r²SCAN predicts that a 2D form of W₂SSe₃ (uniaxially strained in-plane by +0.8%, normal to a shortest lattice vector) has an in-plane lateral strain of -0.161 %.